Simulation summary

According to rev-vdW-DF2, BH2OC(CH3)(CHC(CH3)(O))* → acac* + BH2* on Mo(110) (acac: acetylacetonate) has a transition-state B–O bond length for the bond being broken of 1.97 angstrom, a magnitude of the TS imaginary frequency with the slab atoms held fixed of 281 cm-1, a net QTAIM charge on the adsorbate in the transition state of -2.26 e and an E_ZPE(TS) − E_ZPE(IS) of -0.08 eV.